DFT results

compound, space group, system, theory, remark, result
reaction CoH(PF3)4(g) + 7/6 (CH3)2NNH2(g) → Co(s) + 4 PF3(g) + HCN(g) + 4/3 CH4(g) + 4/3 NH3(g), -, -, rev-vdW-DF2, "this method missed its lab check, putting depositions too far uphill", electronic reaction energy 1.35 eV; reaction free energy with each gas at 1 bar (200 °C) -3.18 eV; reaction free energy with each gas at 1 bar (300 °C) -4.04 eV; reaction free energy with each gas at 1 bar (400 °C) -4.89 eV
amorphous Ta2O5 surface with a coverage of 4.7 OH/nm², -, "etch step HF(g) → F (on 1 Ta) + H (on 1 OH) (HF splitting its H-F bond, starting over Ta and O), 1.27 nm² cell", r2SCAN+rVV10, "one patch of a glass that a learned potential made; the surface is metastable, as it has a lower form; charges from the smooth valence density", total Bader charge of the atoms that came from the gas (at the transition state) -0.06 e; total Bader charge of the atoms that came from the gas (with the products adsorbed) -0.02 e
reaction Hf(N(CH3)2)3(NH)* + H* → Hf(N(CH3)2)2(NH)* + HN(CH3)2* on Hf/N-terminated HfN(100), -, -, harmonic transition-state theory on optB88-vdW//rev-vdW-DF2, the same calculation in rev-vdW-DF2 missed its lab check on barriers; a much lower path may exist, "log10 of the forward rate constant in s⁻¹ (200 °C, per site at unit coverages) -12.1; log10 of the forward rate constant in s⁻¹ (300 °C, per site at unit coverages) -7.7; log10 of the forward rate constant in s⁻¹ (400 °C, per site at unit coverages) -4.6; log10 of the backward rate constant in s⁻¹ (300 °C, per site at unit coverages) 3.8"
amorphous InGaZnO4 surface with 6.9 OH groups per nm², -, "band of the bend of OH bonded to Ga and In (mixed with the Hf-O stretch of OH bonded to Hf and In; the lower in wavenumber of 2 such; one mode per cell) at the reacting site before the step O-H* + O-HfCl3* → (O)2HfCl2* + HCl (earlier: HfCl4 binds at O-H and loses Cl as HCl), 1.2 nm² cell", rev-vdW-DF2, "such values missed their lab check in r2SCAN+rVV10; one small patch, and a learned potential made the glass", harmonic wavenumber 571 cm-1
fivefold site of GaF3(01-12), -, "reaction GaH2* + F* + SiH4(g) → GaH3* + SiH3F(g) at a top Ga atom (originally bonded to 5 F), 2.01 nm² cell", ωB97M-V//r2SCAN+rVV10, not checked against measurements; a state may be metastable, reaction energy of the ligand's uptake 0.24 eV
"Ca-Ta co-doped m-HfO2 (P21/c), 3.12 cat% Ca and 6.25 cat% Ta", -, "stress-free, one quasi-random Hf29Ta2CaO64 cell", HSE06, not checked against measurements, calculated band gap (counting any defect levels) 5.2 eV
H/Si(100)-(2×1) with one H at each end of every dimer, -, "reaction Si-H* + La(iPrCp)3 → Si-La(iPrCp)2* + iPrCpH (ligand exchange on a hydrogen-ended surface), 1.18 nm² cell", r2SCAN+rVV10, -, zero-point correction to the adsorption energy before reaction 0.00 eV; zero-point correction to the reaction energy (from the separated reactants to the separated products) 0.07 eV
substitutional H at a top-layer Al site of the Al-terminated γ-TiAl(110) surface, -, "indices of the four-atom cell, H sits at the side of the vacancy, whose formation is included", r2SCAN+rVV10 on rescaled rev-vdW-DF2 geometries, the same calculation in rev-vdW-DF2 missed its lab check on pure metals; the slab may have a lower magnetic state, "substitution energy (H taken from gaseous ½ H2, Al returned to solid Al) 0.77 eV; segregation energy (from the like site 5.5 Å deep, negative if this site is favored) -1.46 eV"
zinc-blende ZnS, F-43m, "Ge on Zn's site, net spin 0 μB at charge +2 and 1 μB at charge +1", r2SCAN, such values missed their lab check, emission width at 0 K (electron capture at charge +2) 0.37 eV
interstitial hydrogen in amorphous indium gallium tin oxide (In:Ga:Sn = 4:1:1), -, 155-atom sample no. 6, DD-PBE0, a learned potential made the glass; not checked against measurements, "transition level below conduction band (+1/-1, between each charge's most stable site, counting only the hydride at -1) -1.10 eV; transition level below conduction band (+1/-1, between each charge's most stable site) -0.49 eV"
Ga2O3 with an amorphous structure, -, "O atom (bonded to 3 Ga; 3.91 Å from the defect) at an O vacancy holding one H (charge +1; as H on metal; the missing O was bonded to 3 Ga; nearest metals Ga at 1.7 Å, Ga at 1.9 Å, Ga at 2.3 Å, Ga at 3.0 Å and Ga at 3.7 Å)", LAK on r2SCAN geometries, such values missed their lab check; a learned potential made the glass, quadrupole coupling C_Q of ¹⁷O 4.29 MHz
"Al-doped m-Hf0.5Zr0.5O2 (P21/c), 6.25 cat% Al, with 1.56% compensating O vacancies", -, "clamped to the polar phase's (001) plane at +1% biaxial strain, in its own lowest orientation, one quasi-random Hf15Zr15Al2O63 cell", PBEsol, not checked against measurements, energy relative to the polar Pca21 film -49.3 meV per formula unit
MgO (magnesium oxide), -, "nitrogen–aluminum complex (N_O–Al_Mg), charge +1, spin 1/2, about C2v symmetry, nucleus: O with 6 Mg at 2.08 to 2.11 Å, 3.01 Å from the atom with the most spin, mean of 2 alike", HSE06, -, isotropic ¹⁷O hyperfine coupling a 1.46 MHz; axial ¹⁷O hyperfine coupling b (A∥ = a + 2b) -0.12 MHz; quadrupole coupling eQVzz/h of ¹⁷O 0.37 MHz; field-gradient asymmetry η 0.09; net spin on the atom (in its Voronoi cell) -0.002 electrons; net p spin on the atom (in its PAW sphere) -0.001 electrons
hydroxylated w-ZnO(0001) with a bridging OH coverage of 5.6 nm⁻², -, "C atom (in C9H21O3Ti; bonded to H, O and 2 C; C-O 1.43 Å, C-C 1.52 Å) of the adsorbed product of the step O-H* + Ti(OiPr)4 → O-Ti(OiPr)3* + iPrOH, coverage 0.92 per nm²", HSE06 ΔSCF on r2SCAN+rVV10 geometries, not checked against measurements; the slab has an unscreened polarization field; the product may have lower forms, "core-level C 1s binding-energy shift (relative to C bonded to H, O and 2 C in gaseous Ti(OiPr)4) -2.32 eV"
interstitial H near the interface of HfO2 on Ge(001), -, "7.0 Å into the Ge from interface 1, the upper (001) face of Ge against HfO2, bonded to 2 Ge at charge +1, bonded to 1 Ge at charge -1", r2SCAN, one site in one model; shallow levels aren't counted, stable charge with the Fermi level at the VBM of Ge 1 e; stable charge with the Fermi level at the CBM of Ge -1 e
Nb2N (diniobium nitride), No. 162, "O trapped at a vacancy of N, the lowest of the inequivalent N sites", PBEsol on rescaled r2SCAN geometries, not checked against measurements; includes the vacancy's move to another kind of site, log10 of the vacancies per host atom needed to trap half of the O (100 °C) -24.0; log10 of the vacancies per host atom needed to trap half of the O (400 °C) -13.5; log10 of the vacancies per host atom needed to trap half of the O (800 °C) -8.6
"bare, unpassivated (001) surface of the monoclinic polymorph of HfO2", -, "C atom (in C4F4; bonded to F and C, and to O of the surface) of reacted hexafluorobutadiene (split into C4F4 (on Hf and O) and 2 × F (on Hf)), coverage 0.95 per nm²", r2SCAN ΔSCF on r2SCAN+rVV10 geometries, "not checked against measurements; the surface is metastable, as it has a lower form; other products may be lower", initial-state part of the C 1s shift (relative to C bonded to 2 F and C in gaseous C4F6) 1.27 eV
the first intermediate in the aqueous cleavage of the Si-O bond of Si(OSiH3)3-OH (a cluster model of SiO2) by water (helped by ethylenediamine), -, "3 further explicit waters, etchant at 1 mol/L, associative path; at this point: adduct", ωB97M-V/SMD//B3LYP-D4, -, Si-O Wiberg bond order (bond to the leaving group) 0.72; intrinsic atomic orbital charge on the central Si 1.85 e; intrinsic atomic orbital charge on the leaving O -0.90 e
non-crystalline In–Ga–Zn oxide with [In]:[Ga]:[Zn] = 5:1:6, -, "O atom (bonded to 2 In and 2 Zn at 1.95 to 2.16 Å), defect-free, quenched sample 6", HSE06 on r2SCAN geometries, such values missed their lab check; a learned potential made the glass, quadrupole coupling C_Q of ¹⁷O 1.98 MHz
one W adatom on strained Cu(110) (εxx = εyy = +1.5%), -, -, r2SCAN+rVV10, "this method missed its lab check on metal adatoms; the adatom is metastable, as it's lower once it enters or rearranges the surface; functionals disagree on its spin", adsorption energy from the free atom (negative if bound) -4.091 eV
transition state in the aqueous cleavage of the Si-C bond of Si(OH)3-CH3 (a cluster model of a low-k organosilicate) by water, -, "no further explicit waters, etchant at 1 mol/L, direct path with no adduct; at this point: Si-O forms, Si-C breaks and H transfer", B3LYP-D4/C-PCM, -, Si-C distance (bond to the leaving group) 2.103 Å; magnitude of the imaginary frequency 1317 cm-1; Si-O distance (forming bond) 1.876 Å; angle between the forming bond and the bond to the leaving group 80 degrees
the reaction CH3CH2I* → CH3CHI* + H* on Ir(111) precovered with 1.9 (Cp) per nm², -, 1.61 nm² cell, r2SCAN+rVV10//rev-vdW-DF2, the same calculation in rev-vdW-DF2 missed its lab check on clean surfaces' barriers; the layer has a lower arrangement that the search missed; any barrier to entering the layer is left out; further bonds break past the saddle, energy of the transition state relative to the gas-phase reactant -0.16 eV
gaseous Ta(OH)Br4, -, -, ωB97X-D3(BJ), -, dipole moment 1.47 D
"4H-SiC:Mg (P63mc, [Mg] = 1.3×10²¹ cm⁻³, 2.78% of C sites)", -, "periodic array of neutral dopants, site beside 4 Si (quasi-cubic), at the undoped r2SCAN lattice, site symmetry 1, no spin-orbit coupling", TASK on r2SCAN geometries, "not checked against measurements; another form is close in energy, and other methods may prefer it", shift on doping of the fourth-lowest level into which the conduction band edge splits 0.481 eV; spectral weight of the fourth-lowest level into which the conduction band edge splits 18 %
ligand-exchange pathway from Al(CH3)2Cl + SiH2I2 to Al(CH3)ClI + SiH2ICH3 in the gas phase, -, -, ωB97X-D3(BJ), -, reaction entropy at 298 K and 1 bar 10.2 J/(mol K); zero-point contribution to the reaction enthalpy 4.1 kJ/mol
"beryllium- and titanium-codoped wurtzite GaN, with 12.5% and 12.5% of cation sites occupied, respectively", -, "stress-free, one quasi-random Ga36Be6Ti6N48 cell", r2SCAN+rVV10, -, mean Bader charge of N -1.72 e
baddeleyite (zirconia), -, "hydrogen–chlorine complex (H_i–Cl_O), charge -1, spin 1/2, on the O site with 3 Zr at a mean 2.09 Å, about C1 symmetry, nucleus: Cl with 1 H at 2.42 Å, 4 Zr at 2.44 to 2.85 Å and 3 O at 2.55 to 2.77 Å, part of the defect, 2.47 Å from the atom with the most spin", HSE06, the isotropic part lacks core polarization; in a test radical the isotropic part was over 25% off the all-electron value, isotropic ³⁵Cl hyperfine coupling a -4.21 MHz; axial ³⁵Cl hyperfine coupling b (A∥ = a + 2b) -0.66 MHz
SiO2 on Si(111), -, Si atom (bonded to 4 Si at 2.36 to 2.42 Å; 2.4 Å from the defect's centre; 1.5 Å into the Si from the interface) at a Si vacancy (charge -1; spin moment 1 μB; 0.9 Å into the Si from the interface) in a stack, HSE06, one small model of the interface; the carrier is trapped on other atoms nearby, intrinsic-atomic-orbital (IAO) charge of Si (ground state) -0.19 e
amorphous SiO2 surface with 4.1 OH groups per nm², -, "band of the C-C stretch of CH3 bonded to C (mixed with the N-C stretch of CH3 bonded to N; the higher in wavenumber of 2 such; one mode per cell) at the reacting site before the step O-H* + O-Hf(NEtMe)3* → (O)2Hf(NEtMe)2* + HNEtMe (earlier: Hf(NEtMe)4 binds at O-H and loses NEtMe as HNEtMe), 1.5 nm² cell", rev-vdW-DF2, "such values missed their lab check in r2SCAN+rVV10; one small patch, and a learned potential made the glass", harmonic wavenumber 1013 cm-1
amorphous In-Zn oxide (In:Zn = 5:1), -, "In atom (bonded to 5 O; 2.63 Å from the defect) at two interstitial H from a split H2 (charge 0; as one H on metal and a hydroxyl; the metals nearest to either H are In at 1.8 Å, Zn at 2.3 Å, In at 2.6 Å, In at 2.8 Å and In at 3.2 Å)", HSE06 on r2SCAN geometries, "such values missed their lab check, which had only other elements; a learned potential made the glass", quadrupole coupling C_Q of ¹¹⁵In 225 MHz
2H-MoS2, P63/mmc, "Cl on S's site next to O on S's site, 2H polytype, at the measured lattice, charge 0, Cs symmetry, local vibrational mode: the highest of 3, mainly a stretch of Mo-O", PBEsol, -, harmonic wavenumber 510 cm-1
α-alumina, -, "germanium–germanium complex (Ge_Al–Ge_Al), charge -1, spin 1/2, about C1 symmetry, nucleus: O with 2 Al at 1.80 to 1.92 Å and 2 Ge at 1.90 to 2.15 Å, 1.9 Å from the atom with the most spin", HSE06, this charge is never the stable one, isotropic ¹⁷O hyperfine coupling a -31.1 MHz; axial ¹⁷O hyperfine coupling b (A∥ = a + 2b) -10.5 MHz; quadrupole coupling eQVzz/h of ¹⁷O 4.13 MHz; field-gradient asymmetry η 0.28; net spin on the atom (in its Voronoi cell) 0.059 electrons; net s spin on the atom (in its PAW sphere) 0.004 electrons